According to DFT-PBE, an ultrathin sheet of CuI<sub>6</sub>Zn<sub>2</sub> (using the CuNi<sub>2</sub>I<sub>6</sub> cell parameters) has a mean nearest-neighbour (NN) spacing of 2.703 Å, a geometric thickness (center to center of the outermost atoms) of 3.888 Å and a mean bond length between the Zn site and its 6 nearest neighbours of 2.859 Å.
According to DFT-PBEsol, Ga3SbN4 in P3m1 (on the lattice of Ga3AlN4) has a mean nearest-neighbour (NN) spacing of 1.906 Å and a mean bond length between the Sb site and its 4 nearest neighbours of 2.161 Å.